{"compound": "(110)-oriented Ir3Pt surface", "space_group": "P4/mmm", "system": "slab thickness = 5.8 Å", "method": "PBEsol", "density of electronic states g(E) within roughly 0.2 eV on either side of the Fermi level [states/eV per atom]": 1.293}